First-principles data

- ZrTi4Pt3Si8 [Pm]: DFT (r2SCAN) average DOS within approximately ±0.4 eV of the Fermi level 0.493 states/eV per atom
- Ta2Co3Si [P63/mmc], substitutional Ga impurity at the Si site, 1 in 6: OFR2 average DOS within approximately ±0.4 eV of the Fermi level 1.022 states/eV per atom
- NbRuCoAg [Pmmm], substitutional Pt impurity at the Ru site, 25% Pt: vdW-DF-cx average DOS within approximately ±0.4 eV of the Fermi level 0.742 states/eV per atom, total spin moment per cell 0.936 Bohr magnetons, largest local magnetic moment (spin contribution) 0.272 Bohr magnetons
- Pd2In3 [P-3m1], substitutional Pb impurity at the In site (6-fold site), 5.56% Pb: r²SCAN+SOC average DOS within approximately ±0.4 eV of the Fermi level 0.276 states/eV per atom
- LaNi4Zn8 [C2/m], substitutional Cu impurity at the Zn site (10-fold site), 1 in 16: r²SCAN+SOC average DOS within approximately ±0.4 eV of the Fermi level 0.527 states/eV per atom
- HfCuAl2 [P4/mmm], substitutional Zr impurity at the Hf site, 1 in 8: hybrid DFT (HSE06) average DOS within approximately ±0.4 eV of the Fermi level 0.284 states/eV per atom
- Pt2NiCu5 [Pmmm], neutral missing Cu atom (site 4 of 4), 32-atom cell: r²SCAN+SOC average DOS within approximately ±0.4 eV of the Fermi level 0.842 states/eV per atom
- Sc4As3Se [Cmmm], neutral missing As atom (site 1 of 2), 32-atom cell: HSE12 average DOS within approximately ±0.4 eV of the Fermi level 0.245 states/eV per atom
- L21 ScCu2Al, substitutional Ti impurity at the Sc site, 1 in 8: N12 average DOS within approximately ±0.4 eV of the Fermi level 0.379 states/eV per atom
- In4Ga2P3Sb3 [P1], neutral In vacancy (site 4 of 4), 36-atom cell: DFT (LDA) average DOS within approximately ±0.4 eV of the Fermi level 0.243 states/eV per atom
- La4SiAs2Se [P2/m], Sb substituting for Si, 1 in 4: r²SCAN+SOC (remark: doubtful: the average over energy may be far from the value at the Fermi level itself, and can even change the other way) average DOS within approximately ±0.4 eV of the Fermi level 0.211 states/eV per atom
- FeB2O4 [C2/c], substitutional Cu impurity at the Fe site, 1 in 4: DFT (PBEsol) (remark: not the ground state) average DOS within approximately ±0.4 eV of the Fermi level 0.215 states/eV per atom, spin polarization near EF -85.86 %, total spin moment per cell 13 Bohr magnetons, largest local magnetic moment (spin contribution) 3.627 Bohr magnetons
- Pt9InSn2 [P4/mmm], substitutional Ir impurity at the Pt site (site 3 of 4), 1 in 36: hybrid DFT (HSE06) average DOS within approximately ±0.4 eV of the Fermi level 0.377 states/eV per atom
- Y6RhTe2 [P31m], neutral Te self-interstitial, 27-atom cell: hybrid DFT (HSE06) average DOS within approximately ±0.4 eV of the Fermi level 0.603 states/eV per atom
- HfSnSSe3 [P2/m]: rev-vdW-DF2 average DOS within approximately ±0.4 eV of the Fermi level 0.303 states/eV per atom
- Ta3Nb3S8 [Pm]: LAK average DOS within approximately ±0.4 eV of the Fermi level 0.392 states/eV per atom
- HfZr5N3 [Cmmm], neutral missing Zr atom (site 4 of 4), 36-atom cell: hybrid DFT (HSE06) average DOS within approximately ±0.4 eV of the Fermi level 0.424 states/eV per atom
- HfNb7C6Si2 [P3m1], substitutional P impurity at the C site (site 2 of 6), 4.17% P: r²SCAN+SOC average DOS within approximately ±0.4 eV of the Fermi level 0.388 states/eV per atom
- Ti3Sn [Pm-3m], substitutional As impurity at the Sn site, 1 in 8: rVV10+SOC average DOS within approximately ±0.4 eV of the Fermi level 1.486 states/eV per atom
- La2Sc2Bi2P [I4/mmm]: r²SCAN+SOC average DOS within approximately ±0.4 eV of the Fermi level 0.866 states/eV per atom
- Ta3Fe [Pm-3n]: BEEF-vdW average DOS within approximately ±0.4 eV of the Fermi level 0.797 states/eV per atom
- Ta4AlSi [P4/mcc], substitutional Mo impurity at the Ta site, 1 in 16: DFT (r2SCAN) average DOS within approximately ±0.4 eV of the Fermi level 0.567 states/eV per atom
- Ba2In5Ga3 [C222], substitutional Zn impurity at the In site (site 2 of 4), 1 in 15: HSEsol average DOS within approximately ±0.4 eV of the Fermi level 0.229 states/eV per atom
- Pd7Au2 [P-31m], neutral missing Au atom, 27-atom cell: DFT (r2SCAN) average DOS within approximately ±0.4 eV of the Fermi level 1.441 states/eV per atom
- Rb2LiVF6 [Fm-3m], substitutional Co impurity at the vanadium site, 1 in 4: DFT (PBEsol) (remark: doubtful: the average over energy may be far from the value at the Fermi level itself, and can even change the other way) average DOS within approximately ±0.4 eV of the Fermi level 0.420 states/eV per atom, spin polarization near EF 49.71 %
- MgHf2Ni9 [P4/mmm], substitutional Ti impurity at the Hf site, 1 in 8: DFT (r2SCAN) average DOS within approximately ±0.4 eV of the Fermi level 0.575 states/eV per atom, spin polarization near EF -41.83 %, total spin moment per cell 4.971 Bohr magnetons, largest local magnetic moment (spin contribution) 0.527 Bohr magnetons
- Co3Cu2 [Cm], neutral Co vacancy (site 6 of 6), 30-atom cell: DFT (PBEsol) average DOS within approximately ±0.4 eV of the Fermi level 1.005 states/eV per atom, spin polarization near EF -62.91 %, total spin moment per cell 27.17 Bohr magnetons, largest local magnetic moment (spin contribution) 1.667 Bohr magnetons
- PdWP2 [P63/mmc], substitutional Se impurity at the P site, 1 in 16: DFT (r2SCAN) average DOS within approximately ±0.4 eV of the Fermi level 0.274 states/eV per atom
- UNi2P2 [I4/mmm]: rev-vdW-DF2+SOC average DOS within approximately ±0.4 eV of the Fermi level 1.319 states/eV per atom, largest local magnetic moment (spin contribution) 1.178 Bohr magnetons, maximum magnitude of the site-projected orbital moment 1.377 Bohr magnetons
- ScCoCuSn [F-43m], neutral missing Cu atom, 32-atom cell: hybrid DFT (HSE06) (remark: doubtful: the cells may differ in a second way, such as a distortion that only some of them made, so their differences needn't come from the stated change) average DOS within approximately ±0.4 eV of the Fermi level 0.276 states/eV per atom
- YRhAu2 [P4/mmm], neutral interstitial Ar, 32-atom cell: r²SCAN+SOC average DOS within approximately ±0.4 eV of the Fermi level 0.361 states/eV per atom
- FeCoNiB3 [Cm], neutral Ni vacancy (site 2 of 2), 36-atom cell: DFT (r2SCAN) average DOS within approximately ±0.4 eV of the Fermi level 0.384 states/eV per atom, spin polarization near EF -8.17 %, total spin moment per cell 9.935 Bohr magnetons, largest local magnetic moment (spin contribution) 1.789 Bohr magnetons